Computed values

crystal; space group; case; method; remark; result
MoRuN2; #194; -; r2SCAN meta-GGA; -; density of states within about 0.4 eV of the Fermi level 0.729 states/eV per atom
W3GeSi5; Cm; -; r2SCAN meta-GGA; -; density of states within about 0.4 eV of the Fermi level 0.109 states/eV per atom
NbO; Pm-3m; N substituting for O, 1 in 12; r2SCAN meta-GGA; -; density of states within about 0.4 eV of the Fermi level 0.317 states/eV per atom
Fe2S3; R-3c; -; r2SCAN meta-GGA; -; density of states within about 0.4 eV of the Fermi level 0.551 states/eV per atom
GeSi4C; #156; Bi substitutional on Ge (Bi_Ge), 1-in-4 replacement; r2SCAN meta-GGA; -; density of states within about 0.4 eV of the Fermi level 0.158 states/eV per atom
Zr2Ti2VN5; #44; -; r2SCAN meta-GGA; -; "density of states within about 0.4 eV of the Fermi level 0.420 states/eV per atom; spin polarisation near the Fermi level 9.67 %; largest spin moment on one atom 1.403 μB"
thorium disilicide; #141; -; DFT-LDA; -; density of states within about 0.4 eV of the Fermi level 0.699 states/eV per atom
FeB-type TiSi; Pnma; -; DFT (PBE); -; density of states within about 0.4 eV of the Fermi level 0.384 states/eV per atom
Ti3W3Al2C4; #164; Zr substitutional on Ti (Zr_Ti) (6-fold site), 16.7% Zr-doped; DFT-LDA; -; density of states within about 0.4 eV of the Fermi level 0.413 states/eV per atom
TaNbW2Se8; Pmm2; neutral Nb-on-W antisite (site 2 of 2), 24-atom cell; rev-vdW-DF2; doubtful; density of states within about 0.4 eV of the Fermi level 0.521 states/eV per atom
ScInZr2N4; #160; neutral Zr vacancy (V_Zr) (site 2 of 2), 32-atom supercell; DFT-LDA; -; density of states within about 0.4 eV of the Fermi level 0.131 states/eV per atom
HfTi2N3; I4/mmm; -; DFT (PBEsol); -; density of states within about 0.4 eV of the Fermi level 0.369 states/eV per atom